Computed values

Compound & Symmetry & Theory & Result \\
\hline
AlBaGeH & P3m1, #156 & r²SCAN with spin–orbit coupling & valence spin splitting 20 meV; conduction spin splitting 18 meV \\
C₁₀H₈Br₂HgN₂S₂ & C2/c, #15 & r²SCAN with spin–orbit coupling & valence spin splitting 0.00 meV; valence spin splitting coefficient α 0.00 eV Å; conduction spin splitting 0.00 meV; conduction spin splitting coefficient α 0.00 eV Å \\
C₁₀H₁₀OS & P1̄, #2 & r²SCAN with spin–orbit coupling & valence spin splitting 0.00 meV; valence spin splitting coefficient α 0.00 eV Å; conduction spin splitting 0.00 meV; conduction spin splitting coefficient α 0.00 eV Å \\
CaMg₃N₄Si & I4₁/a, #88 & r²SCAN with spin–orbit coupling & valence spin splitting 0.00 meV; valence spin splitting coefficient α 0.00 eV Å; conduction spin splitting 0.00 meV; conduction spin splitting coefficient α 0.00 eV Å \\
Ag₃CsLa₂S₅ & Cmcm, #63 & r²SCAN with spin–orbit coupling & valence spin splitting 0.00 meV; valence spin splitting coefficient α 0.00 eV Å; conduction spin splitting 0.00 meV; conduction spin splitting coefficient α 0.00 eV Å \\
AsBa₃Bi & P2₁/c, #14 & r²SCAN with spin–orbit coupling & valence spin splitting 0.00 meV; valence spin splitting coefficient α 0.00 eV Å; conduction spin splitting 0.00 meV; conduction spin splitting coefficient α 0.00 eV Å \\
NaAcNbN3 & C2/c & r²SCAN with spin–orbit coupling & valence spin splitting 0.00 meV; valence spin splitting coefficient α 0.00 eV Å; conduction spin splitting 0.00 meV; conduction spin splitting coefficient α 0.00 eV Å \\
AlLiO₈S₂ & C2/m, #12 & r²SCAN with spin–orbit coupling & valence spin splitting 0.00 meV; valence spin splitting coefficient α 0.00 eV Å; conduction spin splitting 0.00 meV; conduction spin splitting coefficient α 0.00 eV Å \\